Hg2SnPbP4 in I-4; PET-OMat-S (machine-learned potential); formation enthalpy 0.1 eV/atom
Mg$_5$PdSn in P4/mmm, No. 123; PBEsol; formation enthalpy -0.3 eV/atom
Mg$_4$PdGa in I422, No. 97; RPA@r2SCAN; formation enthalpy -0.4 eV/atom
Cd$_3$Hg$_2$STe$_4$ in R3m, No. 160; PET-OMAD-S+D3(BJ) (machine-learned potential); formation enthalpy -0.2 eV/atom
AgNaSn2F6 in R3; HSE06; formation enthalpy -2.2 eV/atom
Ca$_2$PdAu in Fm-3m, No. 225; PBEsol; formation enthalpy -0.7 eV/atom
SrPb$_2$Bi in P4/mmm, No. 123; PET-MAD-S 1.6 (machine-learned potential); formation enthalpy -0.5 eV/atom
Fe2CoPt3 in P2/m; LDA; formation enthalpy -0.1 eV/atom
ZnInGaHfN4 in Pm; r2SCAN (remark: doubtful: two programs disagree under PBEsol); formation enthalpy -0.6 eV/atom
Na$_2$CuSbS$_4$ in I-42m, No. 121; HSE06; formation enthalpy -0.6 eV/atom
CaLaAgSeTe2 in Cmcm; PBEsol; formation enthalpy -1.3 eV/atom
IrPd$_2$Al$_4$ in Cmmm, No. 65; PET-OMat-S (machine-learned potential); formation enthalpy -0.8 eV/atom
MgZrPdGa in F-43m, No. 216; rev-vdW-DF2; formation enthalpy -0.6 eV/atom
Mg2CdSe3 in Cc; PBEsol; formation enthalpy -1.0 eV/atom
Cd$_2$Zn$_3$S$_2$Te$_3$ in R3m, No. 160; r2SCAN; formation enthalpy -0.6 eV/atom
Lu$_2$AsBi in R-3m, No. 166; optB88-vdW; formation enthalpy -1.1 eV/atom
Ga$_3$BiSe$_4$Te$_2$ in Cm, No. 8; r2SCAN (remark: doubtful: it includes the strain energy of another functional's geometry); formation enthalpy -0.4 eV/atom
MoTaO$_4$ in P-42$_1$m, No. 113; PBEsol; formation enthalpy -2.3 eV/atom
IrPt$_3$Sn$_8$ in Pm-3m, No. 221; PBEsol; formation enthalpy -0.5 eV/atom
Li$_5$AuO$_2$Te in P4/mmm, No. 123; PBEsol; formation enthalpy -1.3 eV/atom
Cr$_2$Fe$_3$CoGa$_2$C$_2$ in Fmmm, No. 69; r2SCAN; formation enthalpy 0.0 eV/atom
In$_7$As$_2$Sb$_5$ in R3m, No. 160; r2SCAN+D3(BJ)-ATM; formation enthalpy -0.2 eV/atom
BeHgMnTe$_3$ in Imm2, No. 44; r2SCAN (remark: not the ground state); formation enthalpy -0.4 eV/atom
Ca4Mg4SnGe3 in I4mm; HSE06; formation enthalpy -0.6 eV/atom
Sc$_4$CSe$_3$ in Cmmm, No. 65; r2SCAN+D3(BJ); formation enthalpy -1.7 eV/atom
TiW$_2$TaSi$_4$ in Pmm2, No. 25; vdW-DF2; formation enthalpy 0.1 eV/atom
BaSnF6 in R-3m; HSE06; formation enthalpy -3.2 eV/atom
GeO$_2$ (germanium dioxide) in Pna2$_1$, No. 33; LDA; formation enthalpy -1.9 eV/atom; vs observed: GeO2 (phase not stated): formation enthalpy = -131.7 kcal/mol, or -1.904 eV/atom (298 K)
Si3GeSn2 in P3m1; LAK; formation enthalpy 0.2 eV/atom
ZnHfAs2 in R-3m; BEEF-vdW; formation enthalpy -0.3 eV/atom
SrAlPd$_2$Ga in I-4m2, No. 119; rVV10; formation enthalpy -0.7 eV/atom
MoAgPt in I4mm; PBEsol; formation enthalpy 0.0 eV/atom